Calculated properties

Formula	Symmetry	Theory	Result
ZrTiSnO6	P42nm	r²SCAN	calculated lowest direct energy gap with spin–orbit effects 2.51 eV
YAu8Ga2	C2/m	r²SCAN	minimum gold–gallium bond distance d_min 2.66 Å; minimum yttrium–gold bond distance d_min 3.08 Å
BaOs2O6	#162	r²SCAN	average volume of barium atoms by Bader partitioning 25.9 Å3; average volume of osmium atoms by Bader partitioning 11.2 Å3; average volume of oxygen atoms by Bader partitioning 14.8 Å3
CsAlVO(PO4)2·H2O	P21/c	HSE06	calculated band gap Eg 4.36 eV
Ni2SnGe	Pbcm	r²SCAN	electronic density of states N(EF) with SO coupling 0.49 per eV per atom
SrRhPdSnSb	#129	r²SCAN	real relative permittivity (n² − k²) at 633 nm -5.8; Im(ε) at 633 nm 8.9
CrMnGaC	#164	r²SCAN	n(Cr 3d) per atom summed over filled states 5.1; Cr 3d-band center vs. EF (occupied states) -2.66 eV; n(Mn 3d) per atom summed over filled states 5.7; Mn 3d-band center vs. EF (occupied states) -2.75 eV; n(Ga 4s) per atom summed over filled states 1.1; Ga 4s-band center vs. EF (occupied states) -6.85 eV
CaYMg2	#123	r²SCAN	bulk modulus 34 GPa
RhV3S8	#5	r2SCAN+rVV10	electric field gradient (EFG) Vzz at rhodium nuclei -2.59 ×10²¹ V/m²; rhodium electric field gradient (EFG) asymmetry parameter 0.86
BiIrO4	C2/c	r²SCAN	average volume of bismuth atoms by Bader partitioning 17.5 Å3; average volume of iridium atoms by Bader partitioning 11.3 Å3; average volume of oxygen atoms by Bader partitioning 11.3 Å3
W3Ir2N	#213	r²SCAN	unscreened free-carrier plasma energy ħω_p 2.64 eV; fraction of incident sunlight absorbed by an opaque specimen 37 %; visible light transmission (VLT) through a 10 nm film 12 %; average interband dielectric loss factor ε″ over the 800–2500 nm band 53
Cs2CaCu2Cl6	#12	r2SCAN+rVV10 shifted to the HSE06 gap	threshold energy for direct absorption of 1 per micrometer 4.47 eV; calculated absorption onset energy minus bandgap 0.14 eV; threshold energy for direct absorption of 10 per micrometer 5.12 eV; absorption coefficient at 589 nm from direct transitions 0.00 per μm; ideal solar cell efficiency η (thickness L = 0.5 μm, direct absorption) 0.0 %
C15H13FO2	#2	r2SCAN+rVV10 shifted to the HSE06 gap	n(589 nm) at 51° from c 1.61; real part of the refractive index at 589 nm with the electric field 28° off the b axis 1.88; refractive index at 589 nm in a direction 41° from the a axis 1.93
ordered Mg0.5Hg0.5F3	#148	r2SCAN shifted to the HSE06 gap	ordinary index no at 589 nm (E ⊥ c) 2.13; refractive index at 589 nm for light polarized along c 2.19
NaTlCl2	#166	r2SCAN+rVV10	electric field gradient (EFG) Vzz at chlorine nuclei 0.91 ×10²¹ V/m²; chlorine electric field gradient (EFG) asymmetry parameter 0.00; magnitude of e²qQ/h at the Cl site 1.80 MHz; highest zero-field quadrupole resonance frequency of the Cl nuclei 0.898 MHz
beta-ZrNiH	#63	r²SCAN	colour parameter L* 80; a* value -3; b* (CIELAB color) 5; metric chroma C*ab 6
La2HfPt3Ge4	P-4m2	r²SCAN	absorption cross section per particle volume (C_abs/V) for a small sphere immersed in water, 400 to 700 nm 15 μm²/μm³; absorption cross section per particle volume (C_abs/V) for a small sphere immersed in water, 700 to 1350 nm 5.9 μm²/μm³
Gd7O12	#148	r²SCAN	resistivity × MFP, worst axis 52.3 ×10⁻¹⁶ Ω m²; transport spin polarisation 100 %
Ba2AgGe3	Fmmm	r²SCAN	reflectance at a wavelength of 450 nm 39 %; reflectance at a wavelength of 550 nm 44 %; reflectance at a wavelength of 633 nm 43 %; reflectance at a wavelength of 650 nm 43 %
LiSrPdP2	#119	r²SCAN	Fermi-level density of states 0.23 per eV per atom
Ca3Pt2In3	#189	r²SCAN	Fermi-level density of states 0.63 per eV per atom
CuInGa5	#123	r²SCAN	average volume of copper atoms by Bader partitioning 14.5 Å3; average volume of indium atoms by Bader partitioning 21.2 Å3; average volume of gallium atoms by Bader partitioning 18.7 Å3
ScHfCoRu	#216	r²SCAN	average volume per atom 16.1 A^3/atom
BiCu3Ni4O12	Im-3	r2SCAN+U	real relative permittivity (n² − k²) at 633 nm 2.7; Im(ε) at 633 nm 7.5
YBiO4	C2/c	r²SCAN	Pugh ratio (K/G) 2.39; vl 5.36 km/s; sound velocity vT (shear mode) 2.78 km/s; mean acoustic wave velocity 3.11 km/s; θ_Debye 392 K; κph,min 1.1 W/(m·K)
C16H12F4N2O3S	P-1	r2SCAN+rVV10	formation enthalpy -0.42 eV atom⁻¹
CaLaPdGe2	C2/m	r²SCAN	real relative permittivity (n² − k²) at 633 nm 6.1; Im(ε) at 633 nm 15
Mg2SnNb2O8	C2/c	r²SCAN	average volume of magnesium atoms by Bader partitioning 4.7 Å3; average volume of tin atoms by Bader partitioning 18.5 Å3; average volume of niobium atoms by Bader partitioning 9.5 Å3; average volume of oxygen atoms by Bader partitioning 14.4 Å3
CaLa2Pd4As4	#47	r²SCAN	average Bader charge of Ca 1.45 e; average Bader charge of La 1.63 e; average Bader charge of Pd -0.51 e; average Bader charge of As -0.66 e
Na2ZnSn3	Cm	r²SCAN	Zn 3d PDOS at EF (states/eV/Zn atom) 0.006; Sn 5s PDOS at EF (states/eV/Sn atom) 0.043; Sn 5p PDOS at EF (states/eV/Sn atom) 0.28
Ti4MnBe3	#123	r²SCAN	absorptive part of the interband relative permittivity at 0.5 eV 49; absorptive part of the interband relative permittivity at 0.75 eV 27; absorptive part of the interband relative permittivity at 1 eV 27; absorptive part of the interband relative permittivity at 1.25 eV 23; absorptive part of the interband relative permittivity at 1.5 eV 22; absorptive part of the interband relative permittivity at 2 eV 28
Cs2ThIBr5	#107	r2SCAN+rVV10	average Bader charge of Cs 0.86 e; average Bader charge of Th 2.40 e; average Bader charge of I -0.65 e; average Bader charge of Br -0.70 e